DFT results

When ordered In0.8Ga0.2As (#160) is calculated with PET-OMAD-S (machine-learned potential), the G_Hill is 25.82 GPa, the Hill Young's modulus E_H is 66.73 GPa, the elastic stiffness coefficient c11 is 92.70 GPa, the elastic stiffness coefficient c12 is 34.99 GPa, the elastic stiffness coefficient c13 is 30.96 GPa and the elastic stiffness coefficient c33 is 102.3 GPa.
When Fe5Ir (P4/mmm) is calculated with PET-OMat-S (machine-learned potential), the G_Hill is 84.64 GPa, the Hill Young's modulus E_H is 213.8 GPa, the elastic stiffness coefficient c11 is 227.2 GPa, the elastic stiffness coefficient c12 is 95.32 GPa, the elastic stiffness coefficient c13 is 119.6 GPa and the elastic stiffness coefficient c33 is 230.1 GPa.
When V3Cu2 (I4/mmm) is calculated with PET-OMat-S (machine-learned potential), the G_Hill is 57.51 GPa, the Hill Young's modulus E_H is 154.6 GPa, the elastic stiffness coefficient c11 is 235.2 GPa, the elastic stiffness coefficient c12 is 145.8 GPa, the elastic stiffness coefficient c13 is 115.4 GPa and the elastic stiffness coefficient c33 is 260.6 GPa.
We ran GGA-PBEsol on Nb4RuRhAl6 (#164) and found that its G_Hill is 98.93 GPa, its Hill Young's modulus E_H is 250.0 GPa, its highest zone-center phonon frequency of the computed cell is 521.7 1/cm, its mixing energy relative to Nb2RhAl3 and Nb2RuAl3 in the P63/mmc structure is -3.371 meV atom⁻¹, its Poisson's ratio from the Hill-averaged bulk and shear moduli is 0.264 and its isotropic aggregate V_P is 6.781 km s⁻¹.
When Nb3Mo2CrC6 (#12) is calculated with PET-OMat-S (machine-learned potential), the G_Hill is 153.4 GPa, the Hill Young's modulus E_H is 388.5 GPa, the highest zone-center phonon frequency of the computed cell is 694.2 1/cm, the Poisson's ratio from the Hill-averaged bulk and shear moduli is 0.266, the isotropic aggregate V_P is 7.974 km s⁻¹ and the transverse acoustic velocity v_T in polycrystalline form is 4.503 km s⁻¹.
When CsUHfTe5 (#51) is calculated with PET-OMat-S (machine-learned potential), the G_Hill is 9.28 GPa, the Hill Young's modulus E_H is 22.98 GPa, the highest zone-center phonon frequency of the computed cell is 171.5 1/cm, the Poisson's ratio from the Hill-averaged bulk and shear moduli is 0.238, the isotropic aggregate V_P is 2.003 km s⁻¹ and the transverse acoustic velocity v_T in polycrystalline form is 1.174 km s⁻¹.
When Cu2CdGeSe2Te2 (#42) is calculated with PET-MAD-S 1.6 (machine-learned potential), the G_Hill is 20.38 GPa, the Hill Young's modulus E_H is 54.31 GPa and the Poisson's ratio from the Hill-averaged bulk and shear moduli is 0.333.
We ran SevenNet-l3i5 (machine-learned potential) on V3Mo8 (C2/m) and found that its G_Hill is 43.84 GPa, its Hill Young's modulus E_H is 124.3 GPa, its Poisson's ratio from the Hill-averaged bulk and shear moduli is 0.418, its isotropic aggregate V_P is 5.845 km s⁻¹, its transverse acoustic velocity v_T in polycrystalline form is 2.191 km s⁻¹ and its Debye temperature (elastic) is 298.7 K.
We ran GGA-PBEsol on Ga2Al5N7 (#12) and found that its G_Hill is 199.9 GPa, its Hill Young's modulus E_H is 475.5 GPa, its Poisson's ratio from the Hill-averaged bulk and shear moduli is 0.189, its isotropic aggregate V_P is 10.08 km s⁻¹ and its transverse acoustic velocity v_T in polycrystalline form is 6.242 km s⁻¹.
When Ca2H3Cl (P-3m1) is calculated with GGA-PBEsol, the G_Hill is 32.00 GPa, the Hill Young's modulus E_H is 78.71 GPa, the elastic stiffness coefficient c11 is 98.77 GPa, the elastic stiffness coefficient c12 is 37.98 GPa, the elastic stiffness coefficient c13 is 20.03 GPa and the elastic stiffness coefficient c33 is 87.46 GPa.
When Ti6WCo5 (#71) is calculated with MACE-MPA-0 (machine-learned potential), the G_Hill is 56.51 GPa, the Hill Young's modulus E_H is 153.4 GPa, the Poisson's ratio from the Hill-averaged bulk and shear moduli is 0.357, the isotropic aggregate V_P is 5.734 km s⁻¹, the transverse acoustic velocity v_T in polycrystalline form is 2.702 km s⁻¹ and the Debye temperature (elastic) is 378.5 K.
We ran PET-OMat-S (machine-learned potential) on WHfTiS6 (#149) and found that its G_Hill is 55.11 GPa, its Hill Young's modulus E_H is 140.6 GPa, its highest zone-center phonon frequency of the computed cell is 411.8 1/cm, its mixing energy relative to WTi2S6 and WHf2S6 in the P-31m structure is 1.729 meV atom⁻¹, its Poisson's ratio from the Hill-averaged bulk and shear moduli is 0.276 and its isotropic aggregate V_P is 5.598 km s⁻¹.
When Zr4PdAg (P4/mmm) is calculated with SevenNet-l3i5 (machine-learned potential), the G_Hill is 25.35 GPa, the Hill Young's modulus E_H is 70.33 GPa, the elastic stiffness coefficient c11 is 135.8 GPa, the elastic stiffness coefficient c12 is 82.40 GPa, the elastic stiffness coefficient c13 is 93.36 GPa and the elastic stiffness coefficient c33 is 124.5 GPa.
We ran PET-OMat-S (machine-learned potential) on Pb2Sn4S3Se3 (#10) and found that its G_Hill is 23.61 GPa, its Hill Young's modulus E_H is 60.96 GPa, its Poisson's ratio from the Hill-averaged bulk and shear moduli is 0.291, its isotropic aggregate V_P is 3.580 km s⁻¹, its transverse acoustic velocity v_T in polycrystalline form is 1.944 km s⁻¹ and its Debye temperature (elastic) is 215.1 K.
When Sc8Se6Te3S3 (#10) is calculated with MACE-MPA-0+D3(BJ) (machine-learned potential), the G_Hill is 23.72 GPa, the Hill Young's modulus E_H is 57.15 GPa, the highest zone-center phonon frequency of the computed cell is 318.1 1/cm, the mixing energy relative to Sc4Se3Te3 and Sc4Se3S3 in the R-3m structure is 23.83 meV atom⁻¹ and the Poisson's ratio from the Hill-averaged bulk and shear moduli is 0.204.
When InGaSeTe (#156) is calculated with PET-MAD-S 1.6+D3(BJ) (machine-learned potential), the G_Hill is 17.87 GPa, the Hill Young's modulus E_H is 44.92 GPa, the elastic stiffness coefficient c11 is 69.64 GPa, the elastic stiffness coefficient c12 is 18.66 GPa, the elastic stiffness coefficient c13 is 15.19 GPa and the elastic stiffness coefficient c33 is 45.77 GPa.
When Ni2GaP (#14) is calculated with MACE-MPA-0 (machine-learned potential), the G_Hill is 53.11 GPa, the Hill Young's modulus E_H is 139.8 GPa, the Poisson's ratio from the Hill-averaged bulk and shear moduli is 0.316, the isotropic aggregate V_P is 5.279 km s⁻¹, the transverse acoustic velocity v_T in polycrystalline form is 2.737 km s⁻¹ and the Debye temperature (elastic) is 390.2 K.
When Sc6SiS5 (#12) is calculated with PET-OMAD-S (machine-learned potential), the G_Hill is 55.73 GPa, the Hill Young's modulus E_H is 140.7 GPa, the Poisson's ratio from the Hill-averaged bulk and shear moduli is 0.263, the isotropic aggregate V_P is 6.923 km s⁻¹, the transverse acoustic velocity v_T in polycrystalline form is 3.928 km s⁻¹ and the Debye temperature (elastic) is 500.4 K.
We ran PET-OMat-S (machine-learned potential) on Sr2NiCuP2 (P-6m2) and found that its G_Hill is 44.46 GPa, its Hill Young's modulus E_H is 109.7 GPa, its elastic stiffness coefficient c11 is 148.3 GPa, its elastic stiffness coefficient c12 is 43.75 GPa, its elastic stiffness coefficient c13 is 34.78 GPa and its elastic stiffness coefficient c33 is 104.9 GPa.
We ran PET-MAD-S 1.6+D3(BJ) (machine-learned potential) on Zn2HgS3 (#1) and found that its G_Hill is 29.56 GPa, its Hill Young's modulus E_H is 77.09 GPa, its highest zone-center phonon frequency of the computed cell is 361.0 1/cm, its Poisson's ratio from the Hill-averaged bulk and shear moduli is 0.304, its isotropic aggregate V_P is 4.134 km s⁻¹ and its transverse acoustic velocity v_T in polycrystalline form is 2.194 km s⁻¹.
We ran GGA-PBEsol on K3F2Br (Immm) and found that its G_Hill is 10.87 GPa, its Hill Young's modulus E_H is 28.01 GPa, its Poisson's ratio from the Hill-averaged bulk and shear moduli is 0.289, its isotropic aggregate V_P is 3.739 km s⁻¹ and its transverse acoustic velocity v_T in polycrystalline form is 2.037 km s⁻¹.
We ran SevenNet-0 (machine-learned potential) on Ca3PbGe2O8 (#5) and found that its G_Hill is 32.40 GPa, its Hill Young's modulus E_H is 86.38 GPa, its highest zone-center phonon frequency of the computed cell is 708.6 1/cm, its Poisson's ratio from the Hill-averaged bulk and shear moduli is 0.333, its isotropic aggregate V_P is 5.225 km s⁻¹ and its transverse acoustic velocity v_T in polycrystalline form is 2.614 km s⁻¹.
When ScZrIn (#107) is calculated with MACE-MPA-0 (machine-learned potential) (remark: doubtful: it relaxed to a cell whose proportions differ from the given one's by over 8%), the G_Hill is 39.73 GPa, the Hill Young's modulus E_H is 102.0 GPa, the elastic stiffness coefficient c11 is 138.6 GPa, the elastic stiffness coefficient c12 is 25.18 GPa, the elastic stiffness coefficient c13 is 69.99 GPa and the elastic stiffness coefficient c33 is 97.78 GPa.
When MgMnAu2 (Fm-3m) is calculated with PET-OMat-S (machine-learned potential), the G_Hill is 25.01 GPa, the Hill Young's modulus E_H is 69.03 GPa, the elastic stiffness coefficient c11 is 103.7 GPa, the elastic stiffness coefficient c12 is 91.76 GPa, the elastic stiffness coefficient c44 is 57.83 GPa and the Poisson's ratio from the Hill-averaged bulk and shear moduli is 0.380.
When Pb3S2Se (#11) is calculated with MACE-MPA-0 (machine-learned potential), the G_Hill is 22.65 GPa, the Hill Young's modulus E_H is 58.63 GPa, the Poisson's ratio from the Hill-averaged bulk and shear moduli is 0.294, the isotropic aggregate V_P is 3.221 km s⁻¹, the transverse acoustic velocity v_T in polycrystalline form is 1.740 km s⁻¹ and the Debye temperature (elastic) is 189.8 K.
We ran rVV10 on Mo2SSe3 (Pmn21) and found that its G_Hill is 31.80 GPa, its Hill Young's modulus E_H is 79.04 GPa and its Poisson's ratio from the Hill-averaged bulk and shear moduli is 0.243.
When ordered Zr0.2Ti0.8 (#87) is calculated with PET-MAD-S 1.6 (machine-learned potential), the G_Hill is 16.03 GPa, the Hill Young's modulus E_H is 45.00 GPa, the elastic stiffness coefficient c11 is 110.0 GPa, the elastic stiffness coefficient c12 is 74.32 GPa, the elastic stiffness coefficient c13 is 78.17 GPa and the elastic stiffness coefficient c33 is 74.11 GPa.
We ran PET-OMAD-S+D3(BJ) (machine-learned potential) on ordered CdSe0.25Te0.75 (#38) and found that its G_Hill is 12.54 GPa, its Hill Young's modulus E_H is 34.56 GPa, its Poisson's ratio from the Hill-averaged bulk and shear moduli is 0.378, its isotropic aggregate V_P is 3.257 km s⁻¹, its transverse acoustic velocity v_T in polycrystalline form is 1.445 km s⁻¹ and its Debye temperature (elastic) is 153.7 K.
When SrLa2ZrO6 (#146) is calculated with SevenNet-l3i5 (machine-learned potential), the G_Hill is 43.66 GPa, the Hill Young's modulus E_H is 114.5 GPa, the elastic stiffness coefficient c11 is 198.0 GPa, the elastic stiffness coefficient c12 is 105.0 GPa, the elastic stiffness coefficient c13 is 61.77 GPa and the elastic stiffness coefficient c33 is 115.4 GPa.
We ran SevenNet-l3i5 (machine-learned potential) on WPt6Cu5 (#65) and found that its G_Hill is 58.70 GPa, its Hill Young's modulus E_H is 159.8 GPa, its Poisson's ratio from the Hill-averaged bulk and shear moduli is 0.361, its isotropic aggregate V_P is 4.073 km s⁻¹, its transverse acoustic velocity v_T in polycrystalline form is 1.900 km s⁻¹ and its Debye temperature (elastic) is 262.9 K.
We ran PET-OMAD-S (machine-learned potential) on BaMg2Au (#160) and found that its G_Hill is 11.21 GPa, its Hill Young's modulus E_H is 29.86 GPa, its elastic stiffness coefficient c11 is 54.90 GPa, its elastic stiffness coefficient c12 is 33.39 GPa, its elastic stiffness coefficient c13 is 17.33 GPa and its elastic stiffness coefficient c33 is 34.56 GPa.
When Rh4AlGa3Ge2 (#8) is calculated with PET-OMat-S (machine-learned potential), the G_Hill is 38.37 GPa, the Hill Young's modulus E_H is 105.2 GPa, the highest zone-center phonon frequency of the computed cell is 297.8 1/cm, the mixing energy relative to Rh2Ga2Ge and Rh2Al2Ge in the P-3m1 structure is -0.469 meV atom⁻¹, the Poisson's ratio from the Hill-averaged bulk and shear moduli is 0.370 and the isotropic aggregate V_P is 4.751 km s⁻¹.